- 4H-SiC (P63mc), Mg on Si's site next to interstitial F, 4H polytype, charge -1, on the Si site with 4 C at 1.88 to 1.89 Å, atom: Mg with 1 F at 1.77 Å, 4 C at 2.02 to 2.32 Å and 3 Si at 2.57 to 2.59 Å, part of the defect: r2SCAN ΔSCF (remark: such values missed their lab check, which had only other elements; the frozen core may make Mg's shifts 10 to 20% too large) Mg 2p core-level binding energy shift relative to substitutional Mg on the Si site in charge state -2 0.92 eV, initial-state contribution to the Mg 2p core-level shift relative to substitutional Mg on the Si site in charge state -2 0.86 eV, final-state component of the Mg 2p CLS (vs. Mg_Si with q = -2) 0.06 eV
- C (Fd-3m, cubic), substitutional sulfur impurity neighboring a substitutional magnesium impurity (SC–MgC), charge 0, atom: Mg with 9 C at 1.80 to 2.29 Å and 1 S at 2.15 Å, part of the defect: HSE06 ΔSCF on r2SCAN geometries (remark: such values missed their lab check, which had only other elements; one k-point can split like atoms by about 0.3 eV; the frozen core may make Mg's shifts 10 to 20% too large) Mg 2p core-level binding energy shift relative to substitutional Mg on the C site in charge state -2 3.65 eV